formula & symmetry & method & remark & calculated bandgap energy [eV] \\
\hline
K$_{3}$NaO$_{8}$W$_{2}$ & C2/c, No. 15 & DFT-HSE06 & - & 6.55 \\
LaLi$_{2}$O$_{2}$Se$_{2}$Tb & P4mm, No. 99 & DFT-HSE06 & 4f levels left out & 3.49 \\
FeNiRh$_{4}$ & Pmmm, No. 47 & DFT-HSE06 & - & 0.00 \\
CuO$_{6}$OsYb$_{2}$ & C2/m, No. 12 & DFT-r2SCAN & - & 0.00 \\
KMgSe$_{3}$Y & Cmcm, No. 63 & r2SCAN+rVV10 & - & 2.77 \\
NiSr$_{3}$Zn$_{2}$ & Pnma, No. 62 & DFT-r2SCAN & - & 0.00 \\
In$_{5}$S$_{12}$Y$_{3}$ & P2$_{1}$/m, No. 11 & DFT-HSE06 & - & 2.44 \\
PPt$_{2}$Sr & P6$_{2}$22, No. 180 & DFT-r2SCAN & - & 0.00 \\
Ce4Ga2O4S5 & P1 & DFT-HSE06 & - & 0.18 \\
Hf$_{8}$MnTe$_{6}$ & Pmmn, No. 59 & r2SCAN+rVV10 & - & 0.00 \\
Li4BiGaO6 & C2 & DFT-HSE06 & - & 3.76 \\
CsO$_{8}$P$_{3}$ & P$\bar{3}$, No. 147 & DFT-HSE06 & - & 7.18 \\
F$_{3}$Mn$_{8}$O$_{13}$ & Pm, No. 6 & DFT-HSE06 & - & 0.85 \\
LaPdRhY & Amm2, No. 38 & DFT-r2SCAN & - & 0.00 \\
lammerite-β (Cu3(AsO4)2) & P21/c & DFT-r2SCAN & - & 1.08 \\
Na2Ga2GeO6 & C2/m & DFT-r2SCAN & - & 4.07 \\
C20H34N2NiO10 & P-1 & DFT-HSE06 & - & 3.87 \\
Al$_{3}$Ba$_{4}$F$_{4}$O$_{20}$P$_{4}$Ti & P$\bar{1}$, No. 2 & DFT-HSE06 & - & 0.63 \\
Au$_{2}$PbS$_{4}$ & I4$_{1}$/a, No. 88 & DFT-HSE06 & - & 0.69 \\
Ca3AgIn3 & C2/m & DFT-r2SCAN & - & 0.00 \\
YSc2Au4In & R-3m & DFT-r2SCAN & - & 0.00 \\
SeTe$_{3}$W$_{2}$ & P$\bar{6}$m2, No. 187 & DFT-HSE06 & - & 0.57 \\
CmMnPO & P4/nmm, No. 129 & DFT-HSE06 & - & 1.52 \\
BiF$_{8}$NaPd$_{2}$ & I422, No. 97 & DFT-HSE06 & - & 3.21 \\
double perovskite La$_{2}$NaO$_{6}$Ru & - & DFT-HSE06 & - & 2.73 \\
CdF$_{8}$O$_{2}$V$_{2}$ & P$\bar{1}$, No. 2 & r2SCAN+rVV10 & - & 3.64 \\
Cs$_{2}$PdPo$_{2}$ & Immm, No. 71 & r2SCAN+rVV10 & - & 0.61 \\
H$_{5}$I$_{2}$P & Cm, No. 8 & r2SCAN+rVV10 & - & 3.97 \\
Ag$_{3}$F$_{8}$Ir & C2, No. 5 & DFT-HSE06 & - & 0.34 \\
AlCu$_{2}$LaS$_{4}$ & I222, No. 23 & DFT-HSE06 & - & 1.26 \\
At$_{2}$Ca$_{2}$Se & R$\bar{3}$m, No. 166 & DFT-HSE06 & - & 3.26 \\
Br$_{6}$InTl$_{2}$V & P$\bar{1}$, No. 2 & r2SCAN+U+rVV10 & - & 0.66 \\